{"compound": "Sc9Mg3O2 (10-10)", "space_group": "No. 164", "system": "terminated by ScMg over 2 Sc", "method": "r2SCAN meta-GGA", "work function [eV]": 3.52}
{"compound": "NbFeSb", "space_group": "F-43m", "system": "Se on Sb's site, in the growth that favours it most", "method": "r²SCAN with HSE06 band edges", "formation energy with Fermi level at valence band top (charge +1) [eV]": 0.65, "formation energy with Fermi level at valence band top (charge 0) [eV]": 1.91}